Computed values

Sr(H2SO4)(HSO4)2 in P-1 by r2SCAN+rVV10 => pressure coefficient of the band gap dE_g/dP 99.5 meV/GPa, theoretical dE_g/d ln V -2.14 eV, theoretical change in the smallest direct energy gap per unit volumetric strain -2.41 eV, bulk modulus of elasticity 21.5 GPa
Gd3BiO7 in P-1 by r2SCAN => pressure coefficient of the band gap dE_g/dP 17.9 meV/GPa, theoretical dE_g/d ln V -2.61 eV, theoretical change in the smallest direct energy gap per unit volumetric strain -2.42 eV, d ln μ/d ln V of the magnetic moment μ 0.02, bulk modulus of elasticity 146 GPa
tetragonal spinel cadmium manganite by r2SCAN+U => pressure coefficient of the band gap dE_g/dP -19.7 meV/GPa, theoretical dE_g/d ln V 2.57 eV, theoretical change in the smallest direct energy gap per unit volumetric strain 2.55 eV, d ln μ/d ln V of the magnetic moment μ 0.21, bulk modulus of elasticity 130 GPa
Zn3(VO)2(PO4)4 in Fmm2 by r2SCAN => pressure coefficient of the band gap dE_g/dP -2.7 meV/GPa, theoretical dE_g/d ln V 0.13 eV, theoretical change in the smallest direct energy gap per unit volumetric strain 0.03 eV, bulk modulus of elasticity 48.5 GPa
Suzuki-type Na6CdCl8 by r2SCAN => pressure coefficient of the band gap dE_g/dP 27.1 meV/GPa, theoretical dE_g/d ln V -0.62 eV, theoretical change in the smallest direct energy gap per unit volumetric strain -0.62 eV, bulk modulus of elasticity 23.0 GPa
Sr4Nb2O9 in P63/m by r2SCAN => pressure coefficient of the band gap dE_g/dP 1.3 meV/GPa, theoretical dE_g/d ln V -0.12 eV, theoretical change in the smallest direct energy gap per unit volumetric strain -0.71 eV, bulk modulus of elasticity 90.2 GPa
RhPS4 in P-1 by r2SCAN+rVV10 => pressure coefficient of the band gap dE_g/dP -59.2 meV/GPa, theoretical dE_g/d ln V 0.93 eV, theoretical change in the smallest direct energy gap per unit volumetric strain 0.72 eV, bulk modulus of elasticity 15.7 GPa
Ag2Sc2GeO6 in C2/m by r2SCAN => pressure coefficient of the band gap dE_g/dP 30.1 meV/GPa, theoretical dE_g/d ln V -2.76 eV, theoretical change in the smallest direct energy gap per unit volumetric strain -1.84 eV, bulk modulus of elasticity 91.6 GPa
Pb5As3O9Cl in P63/m by r2SCAN => pressure coefficient of the band gap dE_g/dP -66.5 meV/GPa, theoretical dE_g/d ln V 2.75 eV, theoretical change in the smallest direct energy gap per unit volumetric strain 1.61 eV, bulk modulus of elasticity 41.3 GPa
GaRhO3 in Cmc21 by r2SCAN+rVV10 => pressure coefficient of the band gap dE_g/dP 10.8 meV/GPa, theoretical dE_g/d ln V -0.99 eV, theoretical change in the smallest direct energy gap per unit volumetric strain -0.97 eV, bulk modulus of elasticity 91.1 GPa
K2LiVO4 in C2/m by r2SCAN => pressure coefficient of the band gap dE_g/dP 16.2 meV/GPa, theoretical dE_g/d ln V -0.64 eV, theoretical change in the smallest direct energy gap per unit volumetric strain -0.63 eV, bulk modulus of elasticity 39.9 GPa
C4H9NOS2 in P-1 by r2SCAN+rVV10 => pressure coefficient of the band gap dE_g/dP -64.2 meV/GPa, theoretical dE_g/d ln V 0.78 eV, theoretical change in the smallest direct energy gap per unit volumetric strain 1.62 eV, bulk modulus of elasticity 12.2 GPa
Ba3SrMg4F16 in Cm by r2SCAN => pressure coefficient of the band gap dE_g/dP 115 meV/GPa, theoretical dE_g/d ln V -7.06 eV, bulk modulus of elasticity 61.5 GPa
Sr3TeO6 (tristrontium tellurate) in R-3 by r2SCAN => pressure coefficient of the band gap dE_g/dP 76.9 meV/GPa, theoretical dE_g/d ln V -8.11 eV, theoretical change in the smallest direct energy gap per unit volumetric strain -8.68 eV, bulk modulus of elasticity 105 GPa
monoclinic Nd4Al2O9 by r2SCAN (remark: 4f levels left out) => pressure coefficient of the band gap dE_g/dP 30.6 meV/GPa, theoretical dE_g/d ln V -3.90 eV, theoretical change in the smallest direct energy gap per unit volumetric strain -3.90 eV, bulk modulus of elasticity 128 GPa
C4H9N9O5 in P-1 by r2SCAN+rVV10 => pressure coefficient of the band gap dE_g/dP -153 meV/GPa, theoretical dE_g/d ln V 2.99 eV, theoretical change in the smallest direct energy gap per unit volumetric strain 3.03 eV, bulk modulus of elasticity 19.5 GPa
CaMg3(CO3)4 in R32 by r2SCAN => pressure coefficient of the band gap dE_g/dP 17.4 meV/GPa, theoretical dE_g/d ln V -1.82 eV, theoretical change in the smallest direct energy gap per unit volumetric strain -1.94 eV, bulk modulus of elasticity 105 GPa
BaMg2Bi2 in I4/mmm by r2SCAN+rVV10 => pressure coefficient of the band gap dE_g/dP -66.0 meV/GPa, theoretical dE_g/d ln V 2.36 eV, theoretical change in the smallest direct energy gap per unit volumetric strain 2.69 eV, bulk modulus of elasticity 35.7 GPa
Cs7Co4Se8 in C2/c by r2SCAN+rVV10 => pressure coefficient of the band gap dE_g/dP -37.1 meV/GPa, theoretical dE_g/d ln V 0.71 eV, theoretical change in the smallest direct energy gap per unit volumetric strain 0.64 eV, d ln μ/d ln V of the magnetic moment μ 0.02, bulk modulus of elasticity 19.3 GPa
TiFeRuGe in F-43m by r2SCAN => pressure coefficient of the band gap dE_g/dP 1.9 meV/GPa, theoretical dE_g/d ln V -0.46 eV, theoretical change in the smallest direct energy gap per unit volumetric strain -0.57 eV, bulk modulus of elasticity 237 GPa
BaBiBSe4 in C2/m by r2SCAN+rVV10 => pressure coefficient of the band gap dE_g/dP -151 meV/GPa, theoretical dE_g/d ln V 3.67 eV, theoretical change in the smallest direct energy gap per unit volumetric strain 3.22 eV, bulk modulus of elasticity 24.3 GPa
åkermanite-type Sr2CoSi2O7 by r2SCAN+U => pressure coefficient of the band gap dE_g/dP 9.8 meV/GPa, theoretical dE_g/d ln V -0.94 eV, theoretical change in the smallest direct energy gap per unit volumetric strain -0.83 eV, d ln μ/d ln V of the magnetic moment μ 0.02, bulk modulus of elasticity 96.1 GPa
CsMnSe2 in C2/c by r2SCAN+rVV10 => pressure coefficient of the band gap dE_g/dP -85.1 meV/GPa, theoretical dE_g/d ln V 1.28 eV, theoretical change in the smallest direct energy gap per unit volumetric strain 0.68 eV, d ln μ/d ln V of the magnetic moment μ 0.13, bulk modulus of elasticity 15.1 GPa
Y3Mn2Sb3O14 in R-3m by r2SCAN+U => pressure coefficient of the band gap dE_g/dP 7.8 meV/GPa, theoretical dE_g/d ln V -1.37 eV, theoretical change in the smallest direct energy gap per unit volumetric strain -1.37 eV, d ln μ/d ln V of the magnetic moment μ 0.03, bulk modulus of elasticity 174 GPa
CsYbCl3 in Pm-3m by r2SCAN+rVV10 => pressure coefficient of the band gap dE_g/dP 98.9 meV/GPa, theoretical dE_g/d ln V -3.04 eV, theoretical change in the smallest direct energy gap per unit volumetric strain -3.04 eV, bulk modulus of elasticity 30.8 GPa
C10H16Cl4Se in C2/c by r2SCAN+rVV10 => pressure coefficient of the band gap dE_g/dP -50.1 meV/GPa, theoretical dE_g/d ln V 0.64 eV, theoretical change in the smallest direct energy gap per unit volumetric strain 0.39 eV, bulk modulus of elasticity 12.8 GPa
CuMgO2 in I41/amd by r2SCAN => pressure coefficient of the band gap dE_g/dP -15.5 meV/GPa, theoretical dE_g/d ln V 2.01 eV, theoretical change in the smallest direct energy gap per unit volumetric strain 2.23 eV, d ln μ/d ln V of the magnetic moment μ 0.23, bulk modulus of elasticity 130 GPa
CoS2O6F2 (cobalt(II) fluorosulfate) in P-3 by r2SCAN+U+rVV10 => pressure coefficient of the band gap dE_g/dP 3.9 meV/GPa, theoretical dE_g/d ln V -0.09 eV, theoretical change in the smallest direct energy gap per unit volumetric strain 0.17 eV, d ln μ/d ln V of the magnetic moment μ 0.00, bulk modulus of elasticity 23.5 GPa
C13H9MnNO5 in Imma by r2SCAN+rVV10 => pressure coefficient of the band gap dE_g/dP -89.7 meV/GPa, theoretical dE_g/d ln V 1.93 eV, theoretical change in the smallest direct energy gap per unit volumetric strain 1.74 eV, d ln μ/d ln V of the magnetic moment μ 0.10, bulk modulus of elasticity 21.5 GPa
Mg2Al3TiS8 in R-3m by r2SCAN => pressure coefficient of the band gap dE_g/dP -9.7 meV/GPa, theoretical dE_g/d ln V 0.83 eV, theoretical change in the smallest direct energy gap per unit volumetric strain 0.61 eV, d ln μ/d ln V of the magnetic moment μ 0.26, bulk modulus of elasticity 85.5 GPa
Cs2LiBiBr6 in Fm-3m by r2SCAN+rVV10 => pressure coefficient of the band gap dE_g/dP -9.2 meV/GPa, theoretical dE_g/d ln V 0.20 eV, theoretical change in the smallest direct energy gap per unit volumetric strain -0.89 eV, bulk modulus of elasticity 21.8 GPa
BaSm2CoO5 in Immm by r2SCAN+U (remark: 4f levels left out; 4f moments left out) => pressure coefficient of the band gap dE_g/dP -31.6 meV/GPa, theoretical dE_g/d ln V 4.28 eV, theoretical change in the smallest direct energy gap per unit volumetric strain 4.28 eV, d ln μ/d ln V of the magnetic moment μ 0.05, bulk modulus of elasticity 136 GPa